Simulation summary

YbOBr (space group P4/nmm)
functional: r2SCAN+rVV10 shifted to the HSE06 gap
zero-frequency electronic refractive index: 1.96
high-frequency dielectric constant: 3.84
real part of the complex refractive index at 589 nm: 2.01
long-wavelength birefringence: 0.150
589 nm birefringence: 0.182
Abbe number: 21

K<sub>2</sub>LiCrBr<sub>6</sub> (space group P-3m1)
functional: r2SCAN+U+rVV10 shifted to the HSE06 gap
zero-frequency electronic refractive index: 1.87
high-frequency dielectric constant: 3.49
real part of the complex refractive index at 589 nm: 1.94
long-wavelength birefringence: 0.010
589 nm birefringence: 0.017
Abbe number: 15

LiH<sub>2</sub>As<sub>3</sub>O<sub>9</sub> (space group P2<sub>1</sub>/c)
functional: r2SCAN shifted to the HSE06 gap
zero-frequency electronic refractive index: 1.65
high-frequency dielectric constant: 2.73
real part of the complex refractive index at 589 nm: 1.67
long-wavelength birefringence: 0.014
589 nm birefringence: 0.016
Abbe number: 52

KDP (KH<sub>2</sub>PO<sub>4</sub>) (space group I-42d)
functional: r2SCAN shifted to the HSE06 gap
zero-frequency electronic refractive index: 1.52
high-frequency dielectric constant: 2.32
real part of the complex refractive index at 589 nm: 1.53
long-wavelength birefringence: 0.047
589 nm birefringence: 0.048
Abbe number: 88
lab value: refractive index = 1.51 (at 546.1 nm), electronic permittivity = 2.16 (single crystal, at 500 nm, along c, square of index near 500 nm, not long-wavelength limit), size of the birefringence = 0.0418 (at 532 nm)

MnW<sub>2</sub>Se<sub>2</sub>S<sub>4</sub> (space group Pc)
functional: r2SCAN+rVV10 shifted to the HSE06 gap
zero-frequency electronic refractive index: 3.48
high-frequency dielectric constant: 12.1
real part of the complex refractive index at 589 nm: 4.34
long-wavelength birefringence: 0.730
589 nm birefringence: 1.687
optical absorption edge at 1 μm⁻¹ (direct transitions only): 1.34 eV

kröhnkite (Na<sub>2</sub>Cu(SO<sub>4</sub>)<sub>2</sub>·2H<sub>2</sub>O)
functional: r2SCAN shifted to the HSE06 gap
zero-frequency electronic refractive index: 1.57
high-frequency dielectric constant: 2.46
real part of the complex refractive index at 589 nm: 1.58
long-wavelength birefringence: 0.067
589 nm birefringence: 0.075
Abbe number: 59
lab value: refractive index = 1.578 (kroehnkite, at 589 nm, biaxial crystal)

Cs<sub>2</sub>K<sub>2</sub>CdSb<sub>2</sub> (space group R-3m)
functional: r2SCAN+rVV10 shifted to the HSE06 gap
zero-frequency electronic refractive index: 2.38
high-frequency dielectric constant: 5.66
real part of the complex refractive index at 589 nm: 3.20
long-wavelength birefringence: 0.611
589 nm birefringence: 1.444
optical absorption edge at 1 μm⁻¹ (direct transitions only): 2.00 eV

C<sub>8</sub>H<sub>10</sub>CoN<sub>4</sub>O<sub>6</sub>S<sub>2</sub> (space group P-1)
functional: r2SCAN+rVV10 shifted to the HSE06 gap
zero-frequency electronic refractive index: 1.81
high-frequency dielectric constant: 3.29
real part of the complex refractive index at 589 nm: 1.85
long-wavelength birefringence: 0.407
589 nm birefringence: 0.446
Abbe number: 29